{"formula": "BP7O10N6", "sg": "No. 1", "case": "(02-1) facet", "xc": "r2SCAN", "remark": "may be polar", "surface energy [J/m2]": 1.29}
{"formula": "In4Al4SnSiTe8", "sg": "No. 81", "xc": "r²SCAN+rVV10", "density [g/cm³]": 4.92, "energy above competing phases [meV/atom]": 20, "cohesive energy [eV/atom]": 3.37}
{"formula": "ordered Na0.2Li0.8F", "sg": "No. 166", "xc": "r²SCAN, harmonic", "lowest optical phonon at Γ (negative if imaginary) by r2SCAN [cm⁻¹]": 106, "highest phonon at Γ without the LO shift by r2SCAN [cm⁻¹]": 621, "lowest phonon among the waves that double the cell (negative if imaginary) by r2SCAN [cm⁻¹]": 54, "most imaginary phonon (negative, or 0 if there is none) by r2SCAN [cm⁻¹]": 0, "top of the phonon spectrum by r2SCAN [cm⁻¹]": 628, "mean phonon frequency by r2SCAN [cm⁻¹]": 306}
{"formula": "Ti4NbC3N2", "sg": "No. 160", "case": "spin-orbit: if heavy", "xc": "r²SCAN with the coupling to phonons", "Sommerfeld coefficient γ in r2SCAN, with any correction for spin-orbit coupling [mJ/(mol K²)]": 12.96}
{"formula": "CsGaSi7Te12", "sg": "No. 1", "xc": "HSE06", "computed band gap [eV]": 2.47}
{"formula": "CaCu2", "sg": "P63/mmc", "xc": "r2SCAN", "formation energy [eV/atom]": -0.08}
{"formula": "Ca2SbI", "sg": "R3m", "xc": "rev-vdW-DF2", "density [g/cm³]": 3.92, "energy above competing phases [meV/atom]": 80}
{"formula": "Fe5CoNi4", "sg": "P4/m", "xc": "r2SCAN", "largest atomic moment [μB]": 2.99, "magnetisation [T]": 1.97, "size of the spin polarisation at Fermi level [%]": 64, "lead of parallel spins over the best other order [meV per magnetic atom]": 103}